First-principles data

| formula | space group | functional | bare intraband plasma frequency ħω_p [eV] | minimum unscreened plasma energy over polarizations [eV] | lowest plasmon energy [eV] | solar absorptance α_s (opaque) [%] | VLT (10 nm film) [%] | energy width ΔE of the hyperbolic window [eV] |
|---|---|---|---|---|---|---|---|---|
| Hf2ZrZn | P2/m | r2SCAN | 2.46 | 1.78 | 16.17 | 41 | 19 | 0.00 |